With sX-LDA, we obtain for Se substituting for Br (Se_Br) in a sheet of scandium bromide (ScBr3) (doped with 16.7% selenium) an electron affinity of 5.97 eV. Calculations on vanadium substituting for Nb in niobium sulfide (Nb3S4) [P63/m] (on 1 of 12 sublattice sites) with DFT-r2SCAN yield a lattice parameter along the a axis of 9.610 Å, a lattice parameter c of 3.382 Å, a mean distance between the dopant and its 8 nearest neighbours of 2.556 Å and a ΔV_atom/V_atom of -1.078 %. Calculations on C substituting for N (C_N) in zirconium gallium nitride (Zr3GaN2) [P63/mmc] (on 1 of 12 sublattice sites) with DFT-r2SCAN yield a substitution energy E_sub of 1.56 eV. Calculations on the (100) LaCoBN surface [P4/nmm] (5.5 Å slab) with HSEsol+SOC yield a mean density of states in a window of roughly ±0.2 eV centred on E_F of 0.218 states/eV per atom. Calculations on the (100) surface of MgSc2Sn2 [P4/mbm] (11.1 Å film) with DFT (LDA) (remark: doubtful: it includes the strain energy of another functional's geometry) yield a surface energy per unit area of 1.26 J/m². Calculations on Ir substituting for Ta (3-fold site) in Ba5Ta4O15 [P-3m1] (1 in 4) with DFT-PBEsol yield a substitution energy E_sub of 8.44 eV. With DFT (LDA), we obtain for P substituting for In (P_In) in InBi intermetallic [P4/nmm] (on 1 of 16 sublattice sites) (remark: doubtful: it includes the strain energy of another functional's geometry) a substitution energy E_sub of 0.77 eV. Calculations on a (10-10)-oriented surface of hafnium osmium arsenide (HfOsAs) [P-62m] (22.5 Å slab) with MS-B86bl yield a mean density of states in a window of roughly ±0.2 eV centred on E_F of 0.529 states/eV per atom. With optB88-vdW, we obtain for Rb substituting for Ba (Rb_Ba) in barium niobium oxide (Ba2Nb5O9) [P4/mmm] (on 1 of 4 sublattice sites) a mean density of states in a window of roughly ±0.4 eV centred on E_F of 0.218 states/eV per atom. Calculations on a (10-10)-oriented surface of magnesium palladium antimonide (Mg2Pd3Sb) [P-3m1] (11.7 Å slab) with DFT-PBEsol yield a mean density of states in a window of roughly ±0.2 eV centred on E_F of 0.419 states/eV per atom. With DFT-PBEsol, we obtain for a neutral Y-site vacancy (V_Y) in Y2Ir4Ge3Si [P-4m2] (40-atom cell, chemical potentials of the pure elements) a formation energy E_f of 4.59 eV. Calculations on Cs substituting for Ba (Cs_Ba) (7-fold site) in barium vanadium oxide (Ba3VO6) [Cmc21] (doped with 16.7% cesium) with r2SCAN+D3(BJ) (remark: doubtful: the cells may differ in a second way, such as a distortion that only some of them made, so their differences needn't come from the stated change) yield a net spin magnetic moment per cell of 1 μB.